{"formula": "bare WC(0001), ending in W", "case": "ordered monolayer of the carboxylic acid C19H38O2 (R-COOH → RCOO* + ½ H2, R = octadecyl), 5.47 molecules/nm², 2 per cell", "xc": "optB88-vdW on rev-vdW-DF2 geometries", "remark": "this kind of calculation missed its lab check; such changes were mostly too negative; noisy by about 0.05 eV; a carboxylate has bent over, and binds through its carbon too", "ΔWF upon coating [eV]": -1.14}